First-principles data

formula; space group; method; remark; FM stabilisation energy in the random-phase approximation (RPA) [meV per magnetic atom]
MgV3O7; Pnma; the RPA on the spins' coupling (on r²SCAN+U's orbitals); too small to rank the orders; -3
inverse spinel NiFe₂O₄; #91; the RPA on the spins' coupling (on r²SCAN+U's orbitals); -; -205